We ran r2SCAN+rVV10 on amorphous La50Ba25Zr25 oxide (remark: a learned potential made the glass) and found that its material density is 5.754 g/cm3, its modulus of elasticity in tension is 67.6 GPa, its average number of nearest neighbors per cation is 6.22, its average bond length is 2.448 angstrom and its energy of formation is -3.54 eV atom⁻¹.
We ran DFT-r2SCAN on a-W-Ti-B (16 at.% Ti and 13 at.% B, balance W) (remark: a learned potential made the glass) and found that its material density is 15.30 g/cm3, its mean coordination is 12.4, its average bond length is 2.798 angstrom and its energy of formation is 0.183 eV atom⁻¹.
When non-crystalline SiAlON (25 at.% Si, 16 at.% Al, 29.5 at.% O and 29.5 at.% N) is calculated with r2SCAN+rVV10 (remark: a learned potential made the glass), the material density is 2.906 g/cm3, the modulus of elasticity in tension is 174 GPa, the average number of nearest neighbors per cation is 4.12, the average bond length is 1.758 angstrom and the energy of formation is -2.02 eV atom⁻¹.
We ran a learned potential on non-crystalline S-Sb-Ge (22 at.% Sb and 15 at.% Ge, balance S) and found that its mass density ρm is 3.332 g/cm3, its atomic number density is 34.67 atoms/nm³ and its mean coordination number ⟨r⟩ is 2.546.
When a-Fe-B-Co (21 at.% B and 9 at.% Co, balance Fe) is calculated with DFT-r2SCAN (remark: a learned potential made the glass), the material density is 7.441 g/cm3, the mean coordination is 12.2, the average bond length is 2.460 angstrom and the energy of formation is 0.0121 eV atom⁻¹.
When amorphous Sb12Sn5Te83 is calculated with r2SCAN+rVV10 (remark: a learned potential made the glass), the material density is 5.886 g/cm3, the modulus of elasticity in tension is 20.5 GPa, the mean coordination is 2.62, the average bond length is 2.913 angstrom and the energy of formation is 0.0554 eV atom⁻¹.
When a-Fe7Co2B is calculated with DFT-r2SCAN (remark: a learned potential made the glass), the material density is 7.738 g/cm3, the mean coordination is 12.4, the average bond length is 2.521 angstrom and the energy of formation is 0.0529 eV atom⁻¹.
We ran DFT-r2SCAN on a-Co-B-Fe (23 at.% B and 15 at.% Fe, balance Co) (remark: a learned potential made the glass) and found that its material density is 8.073 g/cm3, its mean coordination is 12.1, its average bond length is 2.399 angstrom and its energy of formation is 0.00437 eV atom⁻¹.
When non-crystalline titanium barium oxide (Ba/(Ti+Ba) = 0.39) is calculated with r2SCAN+rVV10 (remark: a learned potential made the glass), the material density is 4.513 g/cm3, the modulus of elasticity in tension is 67.5 GPa, the average number of nearest neighbors per cation is 6.21, the average bond length is 2.351 angstrom and the energy of formation is -3.36 eV atom⁻¹.
We ran r2SCAN+rVV10 on amorphous Si71B13Al8Y8 oxynitride with 40% N (remark: a learned potential made the glass) and found that its material density is 2.832 g/cm3, its modulus of elasticity in tension is 123 GPa, its average number of nearest neighbors per cation is 4.06, its average bond length is 1.753 angstrom and its energy of formation is -2.16 eV atom⁻¹.
We ran DFT-r2SCAN on a-B-W-Mo-Co (35 at.% W, 15 at.% Mo and 12 at.% Co, balance B) (remark: a learned potential made the glass) and found that its material density is 12.95 g/cm3, its mean coordination is 11.3, its average bond length is 2.533 angstrom and its energy of formation is 0.00210 eV atom⁻¹.
When non-crystalline W-B-Ti (40 at.% B and 9 at.% Ti, balance W) is calculated with DFT-r2SCAN (remark: a learned potential made the glass), the material density is 14.00 g/cm3, the mean coordination is 11.3, the average bond length is 2.579 angstrom and the energy of formation is -0.0636 eV atom⁻¹.